{"compound": "Ca₄O₉Sr₃", "space_group": "I4/mmm, tetragonal", "method": "r2SCAN meta-GGA", "magnetization M [μB per atom]": 0.0}
{"compound": "AlAuTe₂", "space_group": "I4̄2d, tetragonal", "method": "HSE06+D3", "magnetization M [μB per atom]": 0.0}
{"compound": "MnO₆Sr₂Ta", "space_group": "I4/m, tetragonal", "method": "r2SCAN meta-GGA", "magnetization M [μB per atom]": 0.0}
{"compound": "O₅Pd₂Sr₃", "space_group": "Immm, orthorhombic", "method": "r2SCAN meta-GGA", "magnetization M [μB per atom]": 0.0}
{"compound": "alpha-PbO2-type GeO₂", "method": "HSE06 hybrid DFT", "magnetization M [μB per atom]": 0.0}
{"compound": "O₇Sr₂Ta₂", "space_group": "Fd3̄m, cubic", "method": "r²SCAN+rVV10", "magnetization M [μB per atom]": 0.0}
{"compound": "InMg₁₃Se₇Te₇", "space_group": "R3, rhombohedral", "method": "HSEsol", "magnetization M [μB per atom]": 0.0}
{"compound": "BaGa₆Ru₂", "space_group": "I4/mmm, tetragonal", "method": "r2SCAN meta-GGA", "magnetization M [μB per atom]": 0.0}
{"compound": "CdMn₂Te₄Zn", "space_group": "P4̄2m, tetragonal", "method": "r²SCAN+rVV10", "magnetization M [μB per atom]": 0.0}
{"compound": "CuNiO₂", "space_group": "I4₁/amd, tetragonal", "method": "r2SCAN meta-GGA", "magnetization M [μB per atom]": 0.0}
{"compound": "AgZn2AlSe4", "space_group": "I-4", "method": "HSE06+D3", "magnetization M [μB per atom]": 0.0}
{"compound": "GdNSi₆₂", "space_group": "R3m, rhombohedral", "method": "r2SCAN meta-GGA", "remark": "the magnetic order is undecided", "magnetization M [μB per atom]": 0.1}
{"compound": "PbSrTe₂", "space_group": "I4₁/amd, tetragonal", "method": "r²SCAN+rVV10", "magnetization M [μB per atom]": 0.0}
{"compound": "MgNNi₃", "space_group": "Pm3̄m, cubic", "method": "r2SCAN meta-GGA", "magnetization M [μB per atom]": 0.0}
{"compound": "Al₇GaLa₇O₂₄Pb", "space_group": "P1, triclinic", "method": "r²SCANh", "magnetization M [μB per atom]": 0.0}
{"compound": "B₄C₃₂Rb₃", "space_group": "P2/m, monoclinic", "method": "r2SCAN meta-GGA", "magnetization M [μB per atom]": 0.0}
{"compound": "MgO₂V", "space_group": "I4₁/amd, tetragonal", "method": "HSE06 hybrid DFT", "magnetization M [μB per atom]": 0.0}
{"compound": "Cs₂InRhSe₂Te₂", "space_group": "R3̄m, rhombohedral", "method": "r2SCAN meta-GGA", "magnetization M [μB per atom]": 0.0}
{"compound": "CuO₆PdV", "space_group": "P4̄2₁m, tetragonal", "method": "r²SCANh", "magnetization M [μB per atom]": 0.0}
{"compound": "CaNi₁₀Zn₁₉", "space_group": "P1̄, triclinic", "method": "r2SCAN meta-GGA", "magnetization M [μB per atom]": 0.0}
{"compound": "Cs6Sb2Se7", "space_group": "P-1", "method": "HSE06+D3", "magnetization M [μB per atom]": 0.0}
{"compound": "Li₄Sb", "space_group": "I4/m, tetragonal", "method": "r²SCAN+rVV10", "magnetization M [μB per atom]": 0.0}
{"compound": "CsGeLiP₄Zn", "space_group": "I4̄, tetragonal", "method": "r²SCAN+rVV10", "magnetization M [μB per atom]": 0.0}
{"compound": "Pt₃Te", "space_group": "R3̄, rhombohedral", "method": "r²SCAN+D4", "magnetization M [μB per atom]": 0.0}
{"compound": "CoNb", "space_group": "Pm3̄m, cubic", "method": "r2SCAN meta-GGA", "magnetization M [μB per atom]": 0.9}
{"compound": "HgTiO3", "space_group": "R-3c", "method": "r²SCAN+U", "magnetization M [μB per atom]": 0.0}
{"compound": "Ir₅MoPt₃", "space_group": "R3̄m, rhombohedral", "method": "r2SCAN meta-GGA", "magnetization M [μB per atom]": 0.0}
{"compound": "cation-ordered wurtzite N₄WZn₃", "method": "r²SCAN+rVV10", "magnetization M [μB per atom]": 0.0}
{"compound": "Ga₂In₃Li₃Nb₄O₈", "space_group": "P3̄, trigonal", "method": "r2SCAN meta-GGA", "magnetization M [μB per atom]": 0.0}
{"compound": "InPtY", "space_group": "P6̄2m, hexagonal", "method": "r2SCAN meta-GGA", "magnetization M [μB per atom]": 0.0}
{"compound": "TmTa2Pt15Sn2", "space_group": "R-3m", "method": "r2SCAN meta-GGA", "remark": "4f moments left out", "magnetization M [μB per atom]": 0.0}
{"compound": "Ac₂SeTe", "space_group": "P6₃/mmc, hexagonal", "method": "r²SCAN+rVV10", "magnetization M [μB per atom]": 0.0}